Sr3Ca5 [Cmmm], Hf substituting for Ca (site 2 of 3), 1 in 20 by HSE06 hybrid DFT => DOS within ~0.4 eV of E_F 1.000 states/eV per atom
Ta3NbV2N3 [P1] by MS2 => DOS within ~0.4 eV of E_F 0.483 states/eV per atom
intermetallic La2PdCu3Al4 [P-4m2], neutral lanthanum on the palladium site, calculated in a cell of 40 atoms by SCAN+rVV10 => DOS within ~0.4 eV of E_F 0.562 states/eV per atom
palladium germanide Pd3Ge4 [C2/m] by DFT (PBEsol) => DOS within ~0.4 eV of E_F 0.372 states/eV per atom
Sc4Pt2PdCu [R-3m], neutral Pd vacancy, 32-atom cell by r2SCAN meta-GGA => DOS within ~0.4 eV of E_F 0.629 states/eV per atom
intermetallic Mg14AlSn [Amm2] by HSE06 hybrid DFT (remark: doubtful) => DOS within ~0.4 eV of E_F 0.366 states/eV per atom
ordered TaWS0.5Se3.5 [Pm] by vdW-DF-cx => DOS within ~0.4 eV of E_F 0.488 states/eV per atom
Rh [Fm-3m] by DFT-LDA => DOS within ~0.4 eV of E_F 1.430 states/eV per atom
intermetallic TaTi5Fe2 [P-4m2] by DFT (PBEsol) => DOS within ~0.4 eV of E_F 1.392 states/eV per atom
BaRhPtIn2 [P4/nmm], neutral Rh vacancy, 30-atom cell by r2SCAN meta-GGA => DOS within ~0.4 eV of E_F 0.503 states/eV per atom
platinum silicide Pt2Si [I4/mmm], lead on the silicon site, 1/8 substitution by mBEEF => DOS within ~0.4 eV of E_F 0.264 states/eV per atom
strontium platinum zinc antimonide SrPt4ZnSb [P-1], neutral vacant platinum site (site 2 of 4), calculated in a cell of 42 atoms by r2SCAN meta-GGA => DOS within ~0.4 eV of E_F 0.338 states/eV per atom
barium yttrium palladium antimonide Ba2YPd3Sb4 [C222] by MS-PBEl => DOS within ~0.4 eV of E_F 0.369 states/eV per atom
cobalt palladium sulfide Co8PdS8 [I4/mmm], tin on the cobalt site, 1/16 substitution by BEEF-vdW => DOS within ~0.4 eV of E_F 0.667 states/eV per atom
calcite-type BO3Ti, neutral nitrogen at an interstitial site, calculated in a cell of 40 atoms by HSE06 hybrid DFT => DOS within ~0.4 eV of E_F 0.082 states/eV per atom, spin polarization P close to the Fermi level 46.81 %, M_tot per cell 5 μB, largest atomic spin magnetic moment 0.778 μB
intermetallic TiNb2Cu [P4mm] by BEEF-vdW => DOS within ~0.4 eV of E_F 1.041 states/eV per atom